Calculated properties

[rev-vdW-DF2] the reaction Al(N(CH3)2)Cl2* → AlCl2* + N(CH3)2* on Al-terminated Ni2Al3(10-11) (remark: this method missed its lab check): transition-state energy relative to the adsorbed reactant = 1.03 eV, apparent activation energy relative to the gas-phase reactant = -1.86 eV
[r²SCAN] ZrO₂ [P4₂/nmc], tetragonal structure, in tension along [110], other stresses relaxed (remark: past the first instability in r2SCAN): bond distance r_Zr–O (bond with the largest elongation, ε_tensile = 50%) = 3.277 Å, bond distance r_Zr–O (bond with the largest elongation, ε_tensile = 52.5%) = 3.302 Å, bond distance r_Zr–O (bond with the largest elongation, ε_tensile = 55%) = 3.305 Å
[r2SCAN molecular dynamics] HF-modified (3.4 nm⁻²) reconstructed a-InGaZnO₄ surface with OH, recoil ejection of Zn from the surface, kick along the outward normal to the Zn atom, which has 3 Zn-O and 1 Zn-F bonds to the surface and lies 1.29 Å below the highest atom, 1.16 nm² cell at 0 K, one trajectory after a recoil of 10.38 eV, the departing fragment being the kicked atoms with any ligands that hung on them, less any that have broken away (remark: may be off, as the trajectory didn't conserve energy well; a learned potential made the glass): restoring (binding) force on the ejecting fragment at 10.3 fs = 1.70 eV/Å, restoring (binding) force on the ejecting fragment at 19.3 fs = 2.79 eV/Å, restoring (binding) force on the ejecting fragment at 29.8 fs = 4.36 eV/Å, restoring (binding) force on the ejecting fragment at 41.8 fs = 5.26 eV/Å, restoring (binding) force on the ejecting fragment at 58.3 fs = 5.42 eV/Å, restoring (binding) force on the ejecting fragment at 104.82 fs = 1.68 eV/Å
[rev-vdW-DF2] H₂O* on Al/Rh-terminated RhAl(110) precovered with 6.9 Al(CH₃)/nm², 1.01 nm² cell: d(O–H) in the adsorbate = 0.97 Å
[rev-vdW-DF2] SiF₃CH₃ adspecies on the Si termination of Mo₅Si₃(110): d(C–H) in the adsorbate = 1.10 Å, d(C–Si) in the adsorbate = 1.83 Å, d(Si–F) in the adsorbate = 1.59 Å
[ωB97M-V//ωB97X-D3(BJ)] gas-phase ion-pair formation e⁻ + PMe2(NiPr2) → PMe2⁻ + NiPr2⁺ (rearranged) + e⁻ (remark: not checked against measurements): thermochemical reaction threshold ΔE(0 K) = 6.96 eV
[r2SCAN with HSE06 band edges] Dy2O3 [Ia-3], Zn on Dy's site, on the 8a site with 6 O neighbours at a mean 2.28 Å (remark: a lower state may be missing; a charge may not be stable; the host's gap may be too narrow; this method missed its lab check; 4f levels left out): (3-/1-) charge transition level above the VBM = 5.39 eV, (3-/1-) charge transition level below the CBM = 0.06 eV
[PBEsol at r2SCAN's lattice] 3C-SiC, B_Si–P_Si center, 3C polytype, charge 0, Cs symmetry: ⟨d(P–C)⟩ over 4 C neighbors of the defect P = 1.828 Å, ⟨d(B–C)⟩ over 3 C neighbors of the defect B = 1.744 Å
[r²SCAN] N vacancy near the interface of Si₃N₄ on polar GaN surfaces, 6.0 Å into the GaN from interface 2, the N face, (000-1), of GaN against Si3N4, at a site bonded to 4 Ga, Fermi level at the VBM of GaN, against N2 molecules (remark: one site in one model; not checked against measurements): E_form(q = +3) = 2.04 eV, E_form(q = +2) = 1.93 eV, E_form(q = +1) = 1.84 eV, E_form(q = 0) = 4.13 eV, E_form(q = -1) = 6.60 eV
[LDA on r2SCAN+rVV10 geometries] unsupported 6-cation-layer Hf₀.₅Zr₀.₅O₂ (101) slab cleaved from the tetragonal P42/nmc phase, indexed on a 3.6 × 3.6 × 5.2 Å cell, Hf and Zr in alternate planes, with 2 H2O taken up on each face, doped with 1 Sr for Hf and 1 O vacancy per 45 Å² cell, dopants in the outermost cation layer at the face with the higher vacuum level before doping (remark: not checked against measurements; sensitive to the arrangement of H): ΔE_vac(doped) − ΔE_vac(undoped), both taken as the originally higher-E_vac face minus the originally lower one = -1.59 eV
[r2SCAN on HSE06 geometries] HfO₂ [Pca2₁], Si_Hf–Oᵢ center, charge -1, spin 1/2, about C1 symmetry, nucleus: Si with 6 O at 1.75 to 2.00 Å, part of the defect, 1.76 Å from the atom with the most spin (remark: this charge is never the stable one; the electron may be partly the host's own): Voronoi spin population of the atom = -0.003 electrons
[rev-vdW-DF2] the reaction SiHCl3* → SiHCl2* + Cl* on Si-terminated MnP-type RhSi(011) (axes b < a < c) precovered with 12.6 Si per nm², 1.58 nm² cell (remark: this method missed its lab check on clean surfaces' barriers; the surface itself rearranges; the search may have missed a lower arrangement of the layer; the saddle is mainly another motion than the bond's breaking): reverse barrier referenced to the products adsorbed separately = 1.24 eV
[r²SCAN] PtAl₂ [Fm3̄m], fluorite-type structure, in compression along [100], other stresses relaxed: transverse strain ε_[010] under an applied compressive strain of 0.8% = 0.3 %, transverse strain ε_[010] under an applied compressive strain of 2% = 0.8 %, transverse strain ε_[010] under an applied compressive strain of 4% = 1.5 %, transverse strain ε_[010] under an applied compressive strain of 6% = 2.3 %, transverse strain ε_[010] under an applied compressive strain of 8% = 3.0 %, transverse strain ε_[010] under an applied compressive strain of 10% = 3.8 %
[HSE06 + a hydrogenic model with r2SCAN's band mass] zinc-blende CdTe [F4̄3m], B_Cd defect (remark: spin-orbit coupling matters here, and is left out; this method missed its lab check): (0/1+) charge transition level above the VBM = 1.56 eV, (0/1+) charge transition level below the CBM = 0.01 eV
[RPBE] interstitial H at the C54-TiSi₂(001)/N-terminated TiN(111) coincidence interface, one solute atom per 1.38 nm², matched at 7:19 surface cells, rotated by 4.2°, TiN strained by -3.1% and -3.6%, with a the shortest axis and c the longest (remark: not checked against measurements; an idealized interface, with no sites tried inside the TiN): energy of the solute at its most stable segregation site minus that at an interstitial site in bulk TiSi₂ = -0.42 eV
[r2SCAN+rVV10] zinc blende Al0.67Sc0.33N with Mg on 4.17% of the cation sites and Si on 4.17% of the cation sites, stress-free, one quasi-random Al28Sc16Si2Mg2N48 cell: effective coordination number of Si = 4.0, average bond distance of Si to its bonded neighbors = 1.786 Å, effective coordination number of N = 3.8, average bond distance of N to its bonded neighbors = 1.944 Å
[DD-RSH-CAM] alpha-AlF₃ [R3̄c], C_F defect: nearest-neighbour C–F distance, charge state +5 = 1.27 Å, distance of the C atom from the lattice site, charge +5 = 1.20 Å
[RPBE on rescaled r2SCAN geometries] single O atom inserted into amorphous Ir₄₅Ta₅₅, in one cell, at the most stable site, with nearby atoms Ta 2.10, Ta 2.12, Ta 2.16, Ta 2.23, Ta 2.50 Å away, without zero-point energy (remark: not checked against measurements; the glass itself settled at a site, which makes this unsure; a most stable site has a host atom moved to another place, and a lower one may have been missed; a learned potential made the glass): lowest site solution energy per atom referenced to gaseous O₂ in its triplet state = -3.48 eV
[r2SCAN + transition-state theory with a kT/h prefactor] Ge dangling bond backed by two Ge atoms and one Si atom near the interface of SiO₂ on Si₀.₂₅Ge₀.₇₅(001) at its own lattice constant, 0.5 Å into the Si0.25Ge0.75 from interface 2, total charge 0, reaction: Ge-H + HF → Ge-F + H2 (remark: one path at one site in one model; the products have a lower arrangement; not checked against measurements): log10 of the backward rate constant in s⁻¹, including ZPE correction, at 125 °C = 0.3, log10 of the backward rate constant in s⁻¹, including ZPE correction, at 400 °C = 5.7
[r2SCAN-D4//ωB97X-D3(BJ)] exchange reaction VCl₄(g) + SiH₂I₂(g) → VCl₃I(g) + SiH₂ClI(g) (remark: not checked against measurements): ΔH of reaction at 298 K = -12.3 kJ mol⁻¹
[r2SCAN-D4/SMD//B3LYP-D4] H₃PO₄-induced cleavage of the Sn-O bond in the Sn(OH)₃-OIn(OH)₂(H₂O) cluster model of an In, Ga, Zn or Sn oxide (e.g. IGZO or ITO), in aqueous solution, 3 further explicit waters, etchant at 1 mol/L, a path on which the metal first binds the new group (remark: this method missed its lab check; the metal has fewer neighbors than in many solids, so may react far more easily than its film; the metal may hold too few waters; ωB97M-V's barriers on metals are below measured ones; forms with a further bridge, which can be much lower, were left out): Gibbs free energy barrier at 25 °C (largest rise from the reactants or any preceding minimum, including off-path minima) = 60.5 kJ mol⁻¹, per-bond log10 TST rate (rate in s⁻¹) for 1 M etchant at T = 25 °C = 2.2
[r²SCAN] HfO₂ in the orthorhombic Pbcn structure with 3.12% Y and 3.12% V substitution on the cation sublattice, stress-free, one quasi-random Hf30YVO64 cell (remark: not checked against measurements): energy relative to the polar orthorhombic Pca2_1 phase = 10.7 meV per formula unit
[DD-PBE0 on r2SCAN geometries] single interstitial Rh atom in a-Zr₂Al₂O₇, charge +2, Fermi level at mid-gap, mean over cells' lowest sites (remark: not checked against measurements; a learned potential made the glass): dissolution energy with respect to a free Rh atom = -2.74 eV
[r2SCAN+rVV10] clean (110) surface of Cu, reaction NH3 → NH2* + H* (dissociative adsorption), 1.08 nm² cell: net Bader charge of the reacting N atom at the saddle point = -1.07 e, net Bader charge of the reacting H atom at the saddle point = 0.02 e
[transition-state theory on HSE06-D3(BJ)//r2SCAN+rVV10] fluorinated β-Ga2O3(010), with 2.9 terminal F and 8.7 bridging F per nm², etch step HCl(g) → Cl (on 1 Ga) + H (on 1 O) (HCl splitting its H-Cl bond, starting over Ga and O), 1.37 nm² cell (remark: not checked against measurements; the surface is metastable, as it has a lower form): log10 of the elementary-step rate per free surface site in s⁻¹ from the gas at p = 1 Torr and T = 25 °C = 4.1, log10 of the elementary-step rate per free surface site in s⁻¹ from the gas at p = 1 Torr and T = 250 °C = 3.3, log10 of the elementary-step rate per free surface site in s⁻¹ from the gas at p = 1 Torr and T = 600 °C = 3.0, log10(k/s⁻¹) for barrier crossing from the adsorbed state at 25 °C = 4.6, log10(k/s⁻¹) for barrier crossing from the adsorbed state at 250 °C = 8.0, log10(k/s⁻¹) for barrier crossing from the adsorbed state at 600 °C = 9.9
[RPBE] Mo [Im3̄m], ordered alloy with Se substituting for 1 of 16 Mo atoms, neutral Mo15Se cell of symmetry Pm-3m, in tension along [100], other stresses relaxed: σ_true at 1% tensile strain = 2.75 GPa, σ_true at 2.5% tensile strain = 6.56 GPa, σ_true at 5% tensile strain = 12.3 GPa, σ_true at 7.5% tensile strain = 16.9 GPa, σ_true at 10% tensile strain = 20.4 GPa, σ_true at 12.5% tensile strain = 22.0 GPa
[rev-vdW-DF2] hydroxylated (0001) surface of α-Al₂O₃ at a bridging OH coverage of 15.3 nm⁻², band of the C-H stretch of CH2 bonded to two C (the higher in wavenumber of 2 such; one mode per cell) at the reacting site after the step Ru(chd)(CO)3 → Ru(chd)(CO)2* + CO (chd = 1,3-cyclohexadiene), 1.4 nm² cell (remark: the product may have lower forms): average interatomic distance in the bonds that stretch = 1.103 Å
[HSE06 on r2SCAN geometries] In-Ga-Zn oxide (amorphous, 3:1:1 metal atomic ratio), In atom (bonded to 5 O; 2.62 Å from the defect) at interstitial H (charge -1; as a hydroxyl; nearest metals Zn at 2.5 Å, In at 2.6 Å, In at 2.6 Å, Ga at 2.6 Å and In at 2.9 Å) (remark: such values missed their lab check, which had only other elements; a learned potential made the glass; metals trap two of the electrons, and in HSE06 such forms are almost never as stable as charge +1; includes a lasting rearrangement of the glass): ¹¹⁵In NMR quadrupolar coupling parameter C_Q = -368 MHz
[ωB97M-V with measured sublimation enthalpies and rev-vdW-DF2's formation energy of the solid] reaction Ti(N(CH3)2)3Cp(g) + 11 AlH(CH3)2(g) → TiAl(s) + 10 Al(CH3)3(g) + 3 HCN(g) + 7/2 H2(g) (remark: this method missed its lab check): ΔHr at 298 K = -2.05 eV
[LAK with a full core hole on r2SCAN geometries] amorphous In-Ga-Zn oxide (In:Ga:Zn = 1:3:2), O atom (neighbours Ga at 1.84 Å (which has 4 O), Ga at 1.88 Å (5 O), In at 2.17 Å (5 O)), defect-free, quenched sample 7, 1 eV broadening, energy scale calibrated to ZnO's measured peak (remark: such values missed their lab check; a learned potential made the glass): photon energy at which the O K-edge absorption cross section first reaches 0.25 Mb = 532.36 eV, spectral centroid Ec of the oxygen K-edge absorption in the range 528 to 548 eV = 538.65 eV, 1st peak energy in O K-XANES (of 3 peaks) = 535.2 eV, O K-edge NEXAFS peak energy (2nd peak out of 3) = 538.6 eV, position of the 3rd of 3 oxygen K-edge X-ray absorption peaks = 540.8 eV
[LAK on r2SCAN geometries] amorphous In-Ga-Zn oxide (In:Ga:Zn = 2:1:3), O atom (bonded to 4 Zn; 3.36 Å from the defect) at interstitial H (charge -1; as a hydroxyl; nearest metals Zn at 2.5 Å, In at 2.7 Å, Zn at 2.7 Å, Zn at 2.8 Å and In at 3.1 Å) (remark: such values missed their lab check; a learned potential made the glass; metals trap two of the electrons, and in HSE06 such forms are almost never as stable as charge +1; includes a lasting rearrangement of the glass): oxygen-17 quadrupolar coupling C_Q = 1.43 MHz
[LDA on r2SCAN+rVV10 geometries] unsupported (001) nanosheet comprising 6 cationic layers of m-ZrO₂ (P21/c), 2×1 cell, bare, doped with 1 Al for Zr and 1 interstitial H per 54 Å² cell, dopants in the outermost cation layer (remark: not checked against measurements; includes a lasting rearrangement of the host): energy of solution of aluminum from corundum and H₂O, forming monoclinic ZrO₂ = -0.817 eV per Al, change in vacuum-level offset upon doping (face nearer the dopants minus far face) = -0.60 eV